DFT results

r²SCAN predicts that In2GaAlS6 (space group C2/c) has a directional harmonic mean hole mass ⟨1/m_h*⟩⁻¹ of 2.523 m_0.
r²SCAN predicts that a sheet of Hf3Ti2S4Se6 (space group Cm) (2 layers) has an ionization energy of 5.81 eV.
r²SCAN gives monoclinic Mg2Cd4Se2S3Te (space group Cm) a directional harmonic mean hole mass ⟨1/m_h*⟩⁻¹ of 0.465 m_0 and an energy relative to the composition-weighted average of Mg2Cd4Se5Te and Mg2Cd4S5Te in their Cm forms of -1.525 meV atom⁻¹.
vdW-DF-cx predicts that Nb2MoWB2 (space group Pm) has a density of states within about 0.4 eV of the Fermi energy of 0.350 states/eV per atom.
r²SCAN predicts that a (001) slab of tetragonal K2ZnF4 (space group I4/mmm) (film thickness 13.0 Å) has an E_vac − E_CBM of 0.55 eV.
r2SCAN+D3(BJ)-ATM gives Re substituting for Ta in wolframite-type ScTaO4 (space group P2/c) (1 in 4) a net spin magnetic moment per cell of 2 μB.
r2SCAN+D3(BJ) gives Ga substituting for Zn in Ti2PdZn (space group F-43m) (1 in 8) a substitution energy E_sub of -0.77 eV.
MACE-MPA-0 (machine-learned potential) gives Sb_Zn in orthorhombic BeZnS2 (space group Pna2_1) (substituted fraction x = 1/8) a substitution energy E_sub of 3.04 eV.